Computed values

a free-standing (-111) film of 5 cation layers cut from monoclinic (P21/c) ZrO2, with 3 H2O taken up on each face per 44 Å² cell; r²SCAN on r²SCAN+rVV10 geometries (remark: the same calculation in r2SCAN+rVV10 missed its lab check); surface energy (mean of both faces, relative to the crystal and free H2O at 0 K) -0.14 J/m²; energy change from the bare film (per H2O taken up, negative if favorable) -1.182 eV